First-principles data

An Al atom (bonded to 1 F at 1.77 Å, 4 O at 1.94 to 2.29 Å and 1 As at 2.58 Å; bonded to the added F; 1.3 Å into the amorphous Al2O3 from the interface) at an As dangling bond (backed by one Al, one Ga and one In) with added F (charge -2; 0.1 Å into the In0.5Ga0.5As from the interface) in a stack of Al2O3 on In0.5Ga0.5As(001) with As termination was studied in r2SCAN ΔSCF on HSE06 geometries (remark: atoms' shifts narrowly missed their lab check; one small model of the interface; the alloy is an ordered stand-in; the passivant doesn't stay bonded at the defect; the defect has rebonded away from its first site; the frozen core made Al's shifts 12% off in test molecules), where its core-level Al 2p binding-energy shift (relative to the same atom without the defect) equals -0.66 eV. Within ωB97M-V/SMD//B3LYP-D4, the aqueous-phase oxidation of SiH2(GeH3)-GeH3 (a model cluster for SiGe) with H2O2 at the Si-Ge bond (6 extra explicit H2O, [etchant] = 1 M, multistep oxidation pathway) (remark: this method missed its lab check; a structure keeps a stray imaginary mode) is found to have a Gibbs energy of the product complex relative to the separated reactants (25 °C) of -392.8 kJ/mol. An O atom (bonded to 1 In, 1 Ga and 1 Zn; 2.95 Å from the defect) at an O vacancy holding one H (charge -1; as H on metal; the missing O was bonded to 1 In, 2 Ga and 1 Zn; nearest metals Zn at 1.9 Å, Ga at 1.9 Å, In at 2.5 Å, Ga at 2.9 Å and Ga at 3.1 Å) in a-InGaZnO4 was studied in DFT-r2SCAN (remark: not checked against measurements; a learned potential made the glass; it may ionize in a larger cell; metals trap two of the electrons, and in HSE06 such forms are almost never as stable as charge +1; includes a lasting rearrangement of the glass; without the cell's charged background, about 0.2 eV higher per unit of positive charge; with the core hole its sign may differ), where its initial-state O 1s binding-energy shift (relative to its element's mean in the defect-free film) equals -0.18 eV and its initial-state O 1s binding-energy shift (relative to the same atom without the defect) equals -0.06 eV. Within r2SCAN on r2SCAN+rVV10 geometries, a C atom (in a molecule with no bond to the surface; bonded to 3 H and O; 7.3 Å above the adsorbate-free surface's top heavy atom) of intact adsorbed Hf(OMe)4 on Ru(0001), with a full layer of H in fcc hollows (coverage 0.99 per nm²) is found to have a Bader charge of C (ground state) of 0.63 e. Within DFT-HSE06, a defect pair of an Y substitutional on Hf and a Ta substitutional on Hf (Y(Hf)–Ta(Hf)) in o-HfO2 (space group Pca2_1, No. 29) (charge -1, spin 1/2, about C1 symmetry, nucleus: Ta with 7 O at 1.95 to 2.29 Å, part of the defect and with the most spin) (remark: transition-metal guests' couplings missed their lab check; the electron may be partly the host's own; the orbital term is left out, and may be large; the isotropic part lacks core polarization; in a test radical the isotropic part was over 25% off the all-electron value) is found to have an axial ¹⁸¹Ta hyperfine coupling b (A∥ = a + 2b) of -76.3 MHz. An ordered monolayer of the phosphonic acid C11H26NO3P (R-PO(OH)2 → RPO3H* + ½ H2, R = 11-aminoundecyl) on bare (111)-oriented gold surface (grafting density 3.43 molecules/nm², 1 per simulation cell) was studied in rev-vdW-DF2 (remark: without the herringbone reconstruction), where its number of gauche bonds in the tails equals 0 per cell, its mean number of bonds to the surface equals 2 per molecule and its mean bond length from the molecule's O to the surface's Au equals 2.29 Å. Within binary-encounter-Bethe (BEB) theory on G0W0 levels//ωB97X-D3(BJ), gaseous MoCpCl(CO)3 (name: tricarbonylchloro(cyclopentadienyl)molybdenum) (remark: not checked against measurements) is found to have a peak total electron-impact ionization cross section of 30.0 Å² and an electron energy at the peak of the ionization cross section of 76 eV. Within DFT-HSE06, a Co substitutional on Li (Co(Li)) in ferroelectric TaLiO3 is found to have a distance from the Co atom to its nearest neighbour, O (charge +6) of 1.78 Å, a displacement of the Co atom from the lattice site (charge +6) of 0.36 Å, a distance from the Co atom to its nearest neighbour, O (charge +4) of 1.83 Å, a displacement of the Co atom from the lattice site (charge +4) of 0.35 Å, a distance from the Co atom to its nearest neighbour, O (charge +3) of 1.87 Å and a displacement of the Co atom from the lattice site (charge +3) of 0.33 Å. Within HSE06 on r2SCAN geometries, an O atom (bonded to 2 Ga and 1 Zn; 2.45 Å from the defect) at an O vacancy with one H 2.0 Å away (charge -1; as H on metal; the missing O was bonded to 2 Ga and 2 Zn; the metals nearest to the vacant site are Ga at 1.5 Å, Zn at 1.6 Å, Ga at 2.0 Å, Zn at 2.7 Å and Zn at 2.8 Å) in Ga-Zn-O in the amorphous phase (Ga:Zn at. ratio 2:1) (remark: such values missed their lab check; a learned potential made the glass; metals trap two of the electrons) is found to have a quadrupole coupling C_Q of ¹⁷O of 5.37 MHz. Within DFT-HSE06, a defect pair of a Zn substitutional on Ga and a Cl substitutional on O (Zn(Ga)–Cl(O)) in beta-Ga2O3 (space group C2/m, No. 12) (charge +1, spin 1/2, on the Ga site with 4 O at a mean 1.84 Å and the O site with 3 Ga at a mean 1.91 Å, about C1 symmetry, nucleus: Cl with 1 Zn at 2.31 Å and 2 Ga at 2.35 to 2.37 Å, part of the defect, 3.18 Å from the atom with the most spin) (remark: the isotropic part lacks core polarization; in a test radical the isotropic part was over 25% off the all-electron value) is found to have a principal ³⁵Cl hyperfine value (smallest in size) of -1.50 MHz, a principal ³⁵Cl hyperfine value (middle in size) of -1.52 MHz and a principal ³⁵Cl hyperfine value (largest in size) of 1.63 MHz. interstitial H near the interface of SiO2 on relaxed Si0.5Ge0.5(001) (d = 8.6 Å from interface 1 into Si0.5Ge0.5, q = +1: 2 Si neighbours, q = -1: 1 Si neighbours) was studied in DFT-HSE06 (remark: one site in one model; this method missed its lab check), where its transition level above valence band of Si0.5Ge0.5 (+1/-1) equals 0.37 eV, its transition level below conduction band of Si0.5Ge0.5 (+1/-1) equals 0.56 eV, its transition level above valence band of amorphous SiO2 (+1/-1) equals 4.66 eV and its transition level below conduction band of amorphous SiO2 (+1/-1) equals 2.81 eV. Within PBEsol ΔSCF on r2SCAN+rVV10 geometries, a C atom (in a molecule with no bond to the surface; bonded to 2 H and 2 C) of intact adsorbed (2,4-dimethylpentadienyl)(ethylcyclopentadienyl)ruthenium on hydroxyl-terminated α-Al2O3(0001) at a bridging OH coverage of 15.3 nm⁻² (areal coverage of 0.73 per square nanometer) (remark: its lab check passed, but had no case like this) is found to have a core-level C 1s binding energy (from the vacuum level of the adsorbate-free surface, calibrated to one measured line) of 289.75 eV.